First-principles data

DFT-r2SCAN gives orthorhombic CaLa2Pd (Pnma) a number of 5d electrons per lanthanum atom in filled states of 2.4, a lanthanum 5d band centre (filled states only, Fermi level at zero) of -1.20 eV, a number of 4f electrons per lanthanum atom in filled states of 0.1, a lanthanum 4f band centre (filled states only, Fermi level at zero) of -1.64 eV, a number of 4d electrons per palladium atom in filled states of 9.3 and a palladium 4d band centre (filled states only, Fermi level at zero) of -3.44 eV.
DFT-r2SCAN gives hexagonal CaAu9Bi2 (P63/mmc) a number of 5d electrons per gold atom in filled states of 9.8, a gold 5d band centre (filled states only, Fermi level at zero) of -4.39 eV, a number of 6s electrons per bismuth atom in filled states of 2.0, a bismuth 6s band centre (filled states only, Fermi level at zero) of -10.86 eV, a number of 6p electrons per bismuth atom in filled states of 3.3 and a bismuth 6p band centre (filled states only, Fermi level at zero) of -3.14 eV.
r²SCAN+rVV10 predicts that monoclinic C12H8Cl2MnN4 (P21/c) has a number of 3d electrons per manganese atom in filled states of 5.2, a barycentre of the filled part of the Mn 3d band referenced to the valence band edge Ev of -1.99 eV, a number of 2p electrons per carbon atom in filled states of 2.4, a barycentre of the filled part of the C 2p band referenced to the valence band edge Ev of -5.74 eV, a number of 2p electrons per nitrogen atom in filled states of 3.4 and a barycentre of the filled part of the N 2p band referenced to the valence band edge Ev of -4.49 eV.
r²SCAN+U predicts that monoclinic Ba3Ti2MoO9 (C2/m) has a number of 5p electrons per barium atom in filled states of 5.9, a barycentre of the filled part of the Ba 5p band referenced to the valence band edge Ev of -11.39 eV, a number of 3d electrons per titanium atom in filled states of 2.0, a barycentre of the filled part of the Ti 3d band referenced to the valence band edge Ev of -4.13 eV, a number of 4d electrons per molybdenum atom in filled states of 3.8 and a barycentre of the filled part of the Mo 4d band referenced to the valence band edge Ev of -3.88 eV.
r²SCAN+rVV10 predicts that monoclinic BaBiAlS4 (P21/m) has a number of 5p electrons per barium atom in filled states of 6.0, a barycentre of the filled part of the Ba 5p band referenced to the valence band edge Ev of -12.14 eV, a number of 6s electrons per bismuth atom in filled states of 2.0, a barycentre of the filled part of the Bi 6s band referenced to the valence band edge Ev of -9.68 eV, a number of 6p electrons per bismuth atom in filled states of 2.1 and a number of 3p electrons per aluminum atom in filled states of 1.7.
r²SCAN+U gives monoclinic CsHg2Np3Cl12 (C2/m) a number of 5p electrons per cesium atom in filled states of 6.0, a cesium 5p band centre (filled states only, Fermi level at zero) of -7.87 eV, a number of 5d electrons per mercury atom in filled states of 10, a mercury 5d band centre (filled states only, Fermi level at zero) of -5.29 eV, a number of 6d electrons per neptunium atom in filled states of 1.9 and a number of 5f electrons per neptunium atom in filled states of 4.0.
DFT-r2SCAN gives trigonal In7Sn2 (P-31m) a number of 5p electrons per tin atom in filled states of 2.3 and a tin 5p band centre (filled states only, Fermi level at zero) of -3.17 eV.
DFT-r2SCAN predicts that Nb5Si2Sb (I4/mcm) has a number of 5p electrons per antimony atom in filled states of 3.3 and an antimony 5p band centre (filled states only, Fermi level at zero) of -4.57 eV.
r²SCAN+rVV10 gives triclinic C12H26N6O8 (P-1) a number of 2p electrons per nitrogen atom in filled states of 4.2 and a barycentre of the filled part of the N 2p band referenced to the valence band edge Ev of -4.65 eV.
r²SCAN+rVV10 predicts that trigonal Gd2AsCl2 (P-3m1) has a number of 4p electrons per arsenic atom in filled states of 3.8, an arsenic 4p band centre (filled states only, Fermi level at zero) of -3.29 eV, a number of 3p electrons per chlorine atom in filled states of 5.4 and a chlorine 3p band centre (filled states only, Fermi level at zero) of -5.85 eV.
DFT-r2SCAN predicts that rhombohedral Ba2Pt6GeB (R-3m) has a number of 4p electrons per germanium atom in filled states of 3.0, a germanium 4p band centre (filled states only, Fermi level at zero) of -3.96 eV, a number of 2p electrons per boron atom in filled states of 2.8 and a boron 2p band centre (filled states only, Fermi level at zero) of -4.58 eV.
DFT-r2SCAN gives Mg2PdCuGe2 (Ibam) a number of 4p electrons per germanium atom in filled states of 3.7 and a germanium 4p band centre (filled states only, Fermi level at zero) of -2.98 eV.
DFT-r2SCAN gives tetragonal Y2CdGe2 (P4/mbm) a number of 4d electrons per yttrium atom in filled states of 2.2, an yttrium 4d band centre (filled states only, Fermi level at zero) of -2.33 eV, a number of 4d electrons per cadmium atom in filled states of 9.9, a cadmium 4d band centre (filled states only, Fermi level at zero) of -9.22 eV, a number of 4s electrons per germanium atom in filled states of 1.4 and a germanium 4s band centre (filled states only, Fermi level at zero) of -8.96 eV.
DFT-r2SCAN predicts that hexagonal Hf3Co2NiGa3 (P-62m) has a number of 5d electrons per hafnium atom in filled states of 3.1, a hafnium 5d band centre (filled states only, Fermi level at zero) of -2.47 eV, a number of 3d electrons per cobalt atom in filled states of 7.8, a cobalt 3d band centre (filled states only, Fermi level at zero) of -1.92 eV, a number of 3d electrons per nickel atom in filled states of 8.8 and a nickel 3d band centre (filled states only, Fermi level at zero) of -2.09 eV.
DFT-r2SCAN predicts that Sc3Fe7B2 (R-3m) has a number of 3d electrons per scandium atom in filled states of 1.9, a scandium 3d band centre (filled states only, Fermi level at zero) of -1.94 eV, a number of 3d electrons per iron atom in filled states of 6.8, an iron 3d band centre (filled states only, Fermi level at zero) of -2.62 eV, a number of 2p electrons per boron atom in filled states of 2.8 and a boron 2p band centre (filled states only, Fermi level at zero) of -4.04 eV.
r²SCAN+U predicts that monoclinic Li4CrGeO6 (C2) has a number of 2p electrons per oxygen atom in filled states of 5.1 and a barycentre of the filled part of the O 2p band referenced to the valence band edge Ev of -2.94 eV.
r²SCAN+rVV10 predicts that triclinic C8H8ClCuN2 (P-1) has a number of 2p electrons per nitrogen atom in filled states of 3.7, a barycentre of the filled part of the N 2p band referenced to the valence band edge Ev of -6.47 eV, a number of 1s electrons per hydrogen atom in filled states of 0.6, a barycentre of the filled part of the H 1s band referenced to the valence band edge Ev of -6.51 eV, a number of 3d electrons per copper atom in filled states of 9.7 and a barycentre of the filled part of the Cu 3d band referenced to the valence band edge Ev of -0.75 eV.
DFT-r2SCAN gives tetragonal Mg2HfTiRh4 (P4/mmm) a number of 5d electrons per hafnium atom in filled states of 3.0, a hafnium 5d band centre (filled states only, Fermi level at zero) of -3.23 eV, a number of 3d electrons per titanium atom in filled states of 2.7, a titanium 3d band centre (filled states only, Fermi level at zero) of -2.71 eV, a number of 4d electrons per rhodium atom in filled states of 8.5 and a rhodium 4d band centre (filled states only, Fermi level at zero) of -3.06 eV.
DFT-r2SCAN predicts that Ba3Ni2Ga9 (Immm) has a number of 4p electrons per gallium atom in filled states of 2.4 and a gallium 4p band centre (filled states only, Fermi level at zero) of -3.12 eV.
DFT-r2SCAN gives tetragonal Sc2Pd9Bi (P4/mmm) a number of 6p electrons per bismuth atom in filled states of 2.9 and a bismuth 6p band centre (filled states only, Fermi level at zero) of -4.70 eV.
DFT-r2SCAN gives hexagonal Ac3WO6Cl3 (P63/m) a number of 2p electrons per oxygen atom in filled states of 4.7, a barycentre of the filled part of the O 2p band referenced to the valence band edge Ev of -1.93 eV, a number of 3p electrons per chlorine atom in filled states of 5.3 and a barycentre of the filled part of the Cl 3p band referenced to the valence band edge Ev of -1.66 eV.
DFT-r2SCAN gives tetragonal YZnIn6 (P4/mmm) a number of 4d electrons per yttrium atom in filled states of 2.3, an yttrium 4d band centre (filled states only, Fermi level at zero) of -1.95 eV, a number of 3d electrons per zinc atom in filled states of 10, a zinc 3d band centre (filled states only, Fermi level at zero) of -7.39 eV, a number of 5s electrons per indium atom in filled states of 1.2 and an indium 5s band centre (filled states only, Fermi level at zero) of -5.06 eV.
DFT-r2SCAN predicts that tetragonal La2Rh2Pd4B (P4/mmm) has a number of 5d electrons per lanthanum atom in filled states of 2.1, a lanthanum 5d band centre (filled states only, Fermi level at zero) of -2.87 eV, a number of 4f electrons per lanthanum atom in filled states of 0.2, a lanthanum 4f band centre (filled states only, Fermi level at zero) of -2.30 eV, a number of 4d electrons per rhodium atom in filled states of 8.3 and a rhodium 4d band centre (filled states only, Fermi level at zero) of -2.32 eV.
r²SCAN+rVV10 predicts that trigonal TlCaBiCl6 (P-31c) has a number of 3p electrons per chlorine atom in filled states of 5.6 and a barycentre of the filled part of the Cl 3p band referenced to the valence band edge Ev of -2.03 eV.